compound & space group & system & method & calculated Eg^dir [eV] \\
\hline
Pb₄SnS₄Te & I4mm & +1% uniaxial strain along [100] & PBEsol & 0.426 \\